First-principles data

* CdHg3SSe3 (space group Amm2): Stillinger-Weber (force field) G_Hill 23.14 GPa, Hill Young's modulus EH 60.87 GPa, Γ-point frequency of the computational cell's topmost phonon branch 345.6 cm-1, alloy formation enthalpy from the Amm2 parent compounds Cd4SSe3 and Hg4SSe3 2.586 meV atom⁻¹, isotropic Poisson ratio (VRH) 0.315, polycrystalline longitudinal sound velocity 3.385 km/s
* Ag4La3Mg (space group P4/mmm), neutral vacant Ag site (Va_Ag) (13-fold site), 32 atoms per supercell: r2SCAN mean radial displacement of the defect's first coordination shell (positive outward) 0.016 angstrom, maximum atomic displacement in the host lattice 0.164 angstrom
* Pb2SeSrTe2 (space group C2): HSE06 average distance from Te to its 6 nearest neighbors 3.268 angstrom, average distance from Se to its 6 nearest neighbors 3.166 angstrom
* CsF6HgRb (space group P3m1), neutral native F interstitial (F_i), 27 atoms per supercell: r2SCAN maximum atomic displacement in the host lattice 0.585 angstrom